Computed values

According to HSE06 on r2SCAN geometries, a Zn atom (bonded to 4 O at 1.91 to 1.99 Å) in amorphous InGaZnO$_4$ generated with a cooling rate of 270 K/ps (defect-free, melt-quenched sample 2) (remark: such values missed their lab check; a learned potential made the glass) has a quadrupole coupling C_Q of ⁶⁷Zn of 25.2 MHz.